Computed values

DFT-r2SCAN run on Ba2Ga5Ge3 (Ibam, No. 72) finished: 4s-projected electron count per Ge site in the occupied bands = 1.4, normalized first moment of the occupied Ge 4s projected density of states about EF = -8.64 eV, 4p-projected electron count per Ge site in the occupied bands = 2.9, normalized first moment of the occupied Ge 4p projected density of states about EF = -3.33 eV
r²SCAN+U run on RbNpWO6 (Imma, No. 74) finished: 4p-projected electron count per Rb site in the occupied bands = 6.0, Rb 4p-band center vs. VBM (occupied states) = -10.45 eV, 6d-projected electron count per Np site in the occupied bands = 1.5, Np 6d-band center vs. VBM (occupied states) = -3.97 eV, 5f-projected electron count per Np site in the occupied bands = 3.5, Np 5f-band center vs. VBM (occupied states) = -1.66 eV
r²SCAN+U run on La2ScVO6 (P21/c, No. 14) finished: 5d-projected electron count per La site in the occupied bands = 1.1, La 5d-band center vs. VBM (occupied states) = -4.25 eV, 4f-projected electron count per La site in the occupied bands = 0.2, La 4f-band center vs. VBM (occupied states) = -3.31 eV, 3d-projected electron count per Sc site in the occupied bands = 1.2, Sc 3d-band center vs. VBM (occupied states) = -4.27 eV
r²SCAN+rVV10 run on C7H13N3O3 (P21, No. 4) finished: 2p-projected electron count per C site in the occupied bands = 2.6, C 2p-band center vs. VBM (occupied states) = -5.66 eV, 1s-projected electron count per H site in the occupied bands = 0.6, H 1s-band center vs. VBM (occupied states) = -5.74 eV, 2p-projected electron count per O site in the occupied bands = 4.7, O 2p-band center vs. VBM (occupied states) = -3.26 eV
DFT-r2SCAN run on Ce2Mg17Ru4 (I-42m, No. 121) finished: 5d-projected electron count per Ce site in the occupied bands = 3.0, normalized first moment of the occupied Ce 5d projected density of states about EF = -2.71 eV, 4f-projected electron count per Ce site in the occupied bands = 1.3, normalized first moment of the occupied Ce 4f projected density of states about EF = -1.57 eV, 4d-projected electron count per Ru site in the occupied bands = 7.8, normalized first moment of the occupied Ru 4d projected density of states about EF = -2.31 eV
r²SCAN+rVV10 run on Bi10Te3 (R-3m) finished: 5p-projected electron count per Te site in the occupied bands = 4.3, normalized first moment of the occupied Te 5p projected density of states about EF = -3.17 eV
DFT-r2SCAN run on KHg2PdF8 (P-1, No. 2) finished: 3p-projected electron count per K site in the occupied bands = 6.0, K 3p-band center vs. VBM (occupied states) = -10.62 eV, 5d-projected electron count per Hg site in the occupied bands = 9.8, Hg 5d-band center vs. VBM (occupied states) = -4.76 eV, 4d-projected electron count per Pd site in the occupied bands = 7.9, Pd 4d-band center vs. VBM (occupied states) = -2.50 eV
r²SCAN+rVV10 run on Ba2AgAuSb2 (P-6m2, No. 187) finished: 5p-projected electron count per Ba site in the occupied bands = 6.0, normalized first moment of the occupied Ba 5p projected density of states about EF = -14.08 eV, 4d-projected electron count per Ag site in the occupied bands = 9.9, normalized first moment of the occupied Ag 4d projected density of states about EF = -5.23 eV, 5d-projected electron count per Au site in the occupied bands = 9.8, normalized first moment of the occupied Au 5d projected density of states about EF = -4.94 eV
DFT-r2SCAN run on LuAlO3 (P63/mmc) finished: 5d-projected electron count per Lu site in the occupied bands = 1.2, Lu 5d-band center vs. VBM (occupied states) = -3.38 eV, 4f-projected electron count per Lu site in the occupied bands = 14, Lu 4f-band center vs. VBM (occupied states) = -1.84 eV, 3p-projected electron count per Al site in the occupied bands = 0.7, Al 3p-band center vs. VBM (occupied states) = -4.09 eV
r²SCAN+rVV10 run on Sb4As3Se (Pm, No. 6) finished: 5s-projected electron count per Sb site in the occupied bands = 1.8, normalized first moment of the occupied Sb 5s projected density of states about EF = -9.37 eV, 5p-projected electron count per Sb site in the occupied bands = 2.9, normalized first moment of the occupied Sb 5p projected density of states about EF = -3.99 eV, 4s-projected electron count per As site in the occupied bands = 1.8, normalized first moment of the occupied As 4s projected density of states about EF = -11.31 eV
r²SCAN+rVV10 run on Ba5GeSb2 (Pnma) finished: 5s-projected electron count per Sb site in the occupied bands = 1.8, Sb 5s-band center vs. VBM (occupied states) = -7.97 eV, 5p-projected electron count per Sb site in the occupied bands = 5.0, Sb 5p-band center vs. VBM (occupied states) = -1.19 eV
DFT-r2SCAN run on La3Mg (Imm2, No. 44) finished: 5d-projected electron count per La site in the occupied bands = 2.5, normalized first moment of the occupied La 5d projected density of states about EF = -0.93 eV, 4f-projected electron count per La site in the occupied bands = 0.1, normalized first moment of the occupied La 4f projected density of states about EF = -0.60 eV